Simulation summary

| formula | system | method | remark | relative enthalpy ΔH at 298 K (isolated reactants taken as zero) [kJ/mol] |
|---|---|---|---|---|
| product complex of the gas-phase silylation Ru(Me-amd)2(CO)2 + SiH4 → Ru(Me-amd)(SiH3)(CO)2 + HMe-amd | singlet; HMe-amd: N,N'-dimethylacetamidine, Me-amd: N,N'-dimethylacetamidinate | PBE0-D3(BJ)//ωB97X-D3(BJ) | not checked against measurements | -100.9 |
| the reactant complex of the gas-phase reaction MoCl5 + B(OH)(OSiH3)2 → Mo(OB(OSiH3)2)Cl4 + HCl | doublet; second reactant: a molecular model of boron's hydroxyl; surface modeled: silica | r2SCAN-D4//ωB97X-D3(BJ) | not checked against measurements | -44.1 |